Simulation summary

HSE06 predicts that magnesium germanium arsenide in I-42d has a calculated least direct gap of 1.51 eV, a calculated band gap with spin-orbit coupling of 1.45 eV, a density of 4.15 g/cm³ and an energy above competing phases of 8 meV/atom. r2SCAN predicts that CaZr8Mo4Sn3B20 in P-31m has a magnetic moment of 0.00 μB/atom. r2SCAN+rVV10 gives a ZnBe4Se4S(10-1) slab in P21 a surface energy of 0.64 J/m2. r2SCAN gives LiB6N4 in P-3m1 a formation energy of -0.93 eV/atom. the study of doping limits (r2SCAN, against HSE06's band edges) gives RbHoO2 (rubidium holmium oxide) in R-3m a p-type doping limit above the valence-band top of 0.40 eV and a n-type doping limit below the conduction-band bottom of 1.30 eV. HSE06 predicts that perovskite ScVO3 has a calculated least direct gap of 2.77 eV, a density of 4.66 g/cm³ and an energy above competing phases of 49 meV/atom. HSE06 predicts that NiTiF8 in Imm2 has a calculated least direct gap of 3.58 eV. r2SCAN+rVV10 predicts that HgTe2 (mercury telluride) in P3221 has a density of 7.84 g/cm³, an energy above competing phases of 33 meV/atom and a cohesive energy of 1.99 eV/atom. HSE06 with spin-orbit coupling predicts that In7AsP6 in Cmc21 has a calculated band gap of 1.23 eV. r2SCAN predicts that an intermetallic ScMg2Rh3(10-10) slab in P-3m1 has a surface energy of 1.90 J/m2. HSE06 predicts that GeSiSe4 in P-42m has a calculated least direct gap of 0.82 eV. HSE06 predicts that Al3RuO6 in C2 has a bulk modulus in HSE06 of 262 GPa, a shear modulus in HSE06 of 152 GPa and a Young's modulus in HSE06 of 383 GPa. r2SCAN gives thorium diboride in P6/mmm a shear modulus of 144 GPa and a Young's modulus of 330 GPa. r2SCAN+rVV10 gives CsAsSeS5 in Pnma a bulk modulus of 14 GPa. r2SCAN+rVV10 predicts that VS2 in P3 (remark: the magnetic order is undecided) has a largest atomic moment of 0.91 μB, a magnetisation of 0.01 T, a size of the spin polarisation at Fermi level of 33 % and a lead of parallel spins over the best other order of -1 meV per magnetic atom. r2SCAN predicts that intermetallic Th2Ni2Bi in P4/mbm has a magnetic moment of 0.00 μB/atom. r2SCAN+rVV10 predicts that Sr24As28Te27 in Pm has a formation energy of -1.21 eV/atom. r2SCAN gives intermetallic CaEu2Zn in P4/mmm a volume of 34.5 Å³/atom. r2SCAN gives a (11-21) slab of OsBeSi (osmium beryllium silicide) in P3112 a surface energy of 2.51 J/m2. r2SCAN+rVV10 predicts that Cs7SbTe2 in Immm has a density of 4.06 g/cm³, an energy above competing phases of 21 meV/atom and a cohesive energy of 2.29 eV/atom. r2SCANh gives CuBSeS in Cc a calculated least direct gap of 2.27 eV, a calculated band gap with spin-orbit coupling of 2.26 eV, a density of 5.00 g/cm³ and an energy above competing phases of 10 meV/atom. r2SCAN+rVV10 gives Sb2TeSe2 in R-3m a density of 6.07 g/cm³, an energy above competing phases of 47 meV/atom and a cohesive energy of 2.89 eV/atom. r2SCAN predicts that K2ZnGeO4 in Pca21 has a density of 3.84 g/cm³, an energy above competing phases of -24 meV/atom and a cohesive energy of 4.18 eV/atom. r2SCAN gives intermetallic Zr3Ir2Au3Cd in Cm a magnetic moment of 0.00 μB/atom. r2SCAN predicts that a (100) slab of LiScTe2 (lithium scandium telluride) in Fd-3m has a surface energy of 0.34 J/m2. r2SCAN predicts that intermetallic SrZn5 in P6/mmm has a density of 6.31 g/cm³, an energy above competing phases of 27 meV/atom, a cohesive energy of 1.76 eV/atom and a states at Fermi level of 0.33 per eV per atom. r2SCAN+rVV10 gives a GdSeI(001) slab in Pmmn a surface energy of 0.10 J/m2. RPBE predicts that a (001) slab of Zr2Si3 (zirconium silicide) in Pmmn (slab: large) has an adsorption energy of H by RPBE of -0.45 eV. r2SCAN gives LiGe2N3 in Cmc21 a shear modulus of 95 GPa and a Young's modulus of 230 GPa. r2SCAN gives Ca3PbS4 (calcium lead sulfide) in C2/m a formation energy of -2.00 eV/atom. HSE06 gives SrPd3Ti4O12 (strontium palladium titanium oxide) in Im-3 a formation energy of -2.33 eV/atom. r2SCAN predicts that W7Tc5Zn2Si22 (tungsten technetium zinc silicide) in Cmmm has a bulk modulus of 228 GPa.